crystal & space group & case & method & remark & result \\
\hline
MgAl$_{10}$O$_{16}$ (magnesium aluminum oxide) & R3m, No. 160 & - & r2SCAN & - & calculated widest gap near the Fermi level 5.550 eV; calculated gap between filled and empty levels 5.550 eV \\
V2CoNi2Si4 & I4mm & (100) surface, 7.5 Å film & r2SCAN & doubtful & surface energy 1.60 J/m2 \\
intermetallic MgPt$_{2}$In & P4/mmm, No. 123 & silver dopant on a platinum site (Ag$_\text{Pt}$), site fraction 1/16 & optB88-vdW & - & density of states within about 0.4 eV of the Fermi level 0.348 states/eV per atom \\
intermetallic Ba$_{3}$Pd$_{2}$Ga$_{2}$ & Immm, No. 71 & (100) facet, 6.5 Å thick film & r2SCAN & - & surface energy 0.62 J/m2 \\